A-type La2O3, vanadium incorporated on the lanthanum sublattice, charge +1, spin 1/2, about Cs symmetry, nucleus: La with 7 O at 2.33 to 2.72 Å, 3.4 Å from the atom with the most spin, mean of 2 alike | r²SCAN on HSE06 geometries | N↑ − N↓ in the atom's Voronoi cell: 0.001 electrons
baddeleyite-type HfO2, niobium incorporated on the hafnium sublattice, charge 0, spin 1/2, about C1 symmetry, nucleus: Hf with 7 O at 2.05 to 2.24 Å, 3.4 Å from the atom with the most spin | PBEsol on HSE06 geometries | N↑ − N↓ in the atom's Voronoi cell: 0.011 electrons
wurtzite AlN, complex formed by germanium incorporated on the aluminum sublattice and titanium incorporated on the aluminum sublattice, charge -1, spin 1/2, about Cs symmetry, nucleus: Ti with 4 N at 1.88 to 2.20 Å and 1 Ge at 2.62 Å, part of the defect and with the most spin | PBEsol on HSE06 geometries | N↑ − N↓ in the atom's Voronoi cell: 0.726 electrons
monoclinic ZrO2, complex formed by chlorine incorporated on the oxygen sublattice and lanthanum incorporated on the zirconium sublattice, charge +1, spin 1/2, on the O site with 3 Zr at a mean 2.09 Å, about C1 symmetry, nucleus: La with 6 O at 2.25 to 2.46 Å and 1 Cl at 2.84 Å, part of the defect, 3.75 Å from the atom with the most spin | HSE (remark: this charge is never the stable one) | N↑ − N↓ in the atom's Voronoi cell: 0.000 electrons